HfTiN2Cl2 [No. 25] was studied in r2SCAN+rVV10, where its magnetic moment equals 0.0 Bohr magnetons per atom.